r²SCAN+rVV10 gives Ru (0001) on top of Mg-terminated KMgF3 (001) a spacing of 2.50 Å. r²SCAN+rVV10 predicts that cubic Cu (111) on a tetragonal La2O2Te (101) substrate (remark: this method failed a lab check: work of separation) has a work of separation of 0.850 J/m². DFT-r2SCAN predicts that MgMo on top of HfO2 (remark: a learned potential made the glass; this method failed a lab check: effective work function on HfO₂) has an effective work function of 3.33 eV. r²SCAN+rVV10 gives P63mc ZnO(10-10) on R-3m AgScO2(11-20), fit 3 a work of separation of 1.90 J/m², a shortest distance across of 1.98 Å and an interface dipole of 1.27 eV. r²SCAN+rVV10 predicts that Ba (110) on top of Hf-terminated SrHfO3 (101) has a spacing of 1.98 Å. r²SCAN with hybrid band edges gives Zr0.8La0.2O1.16N0.5 on a 4H-SiC substrate (remark: a learned potential made the glass) a hole barrier of 1.02 eV. r²SCAN+rVV10 with HSE06 band edges gives tetragonal La2O2Te (101) deposited on cubic GaAs (110) a valence offset (film less substrate) of 1.18 eV and a conduction offset (film less substrate) of 2.49 eV. r²SCAN+rVV10 gives hexagonal WC (11-20) on a monoclinic ScTaO4 (010) substrate (remark: this method failed a lab check: work of separation) a work of separation of 2.07 J/m². HSE06+SOC predicts that the Zn0.375Cd0.625Se/Hg0.4375Zn0.5625Se heterojunction, strained to InP (001) has an electron barrier from the first layer into the second of -0.413 eV, a hole barrier from the first layer into the second of -0.219 eV, a calculated first layer's gap of 1.62 eV and a calculated second layer's gap of 0.986 eV. r²SCAN+rVV10 predicts that hexagonal TiSe (10-10) on a hexagonal LiO (10-12) substrate has a shortest distance across of 1.74 Å and an interface dipole of 0.556 eV. r²SCAN+rVV10 with HSE06 band edges predicts that cubic KMgF3 (110) deposited on cubic Si (110), fit 4 has a valence offset (film less substrate) of -6.75 eV and a conduction offset (film less substrate) of 1.93 eV. DFT-r2SCAN gives CaNi on amorphous ZrO2 (remark: a learned potential made the glass) a work function of the parted electrode of 2.87 eV and a unrelaxed work of separation of 2.81 J/m².